Simulation summary

Crystal	Space group	Case	Theory	Remark	Largest single-site spin moment (m_max) [Bohr magnetons]
LiSrCrF6	P312	-	r²SCAN	-	2.849
SrCa2Te3	P-3m1	P substituting for Te (next to 6 Ca), 16.7% P	SCAN	doubtful: differences from other cells or methods may come from unequal k-meshes, smearings or other settings	0.320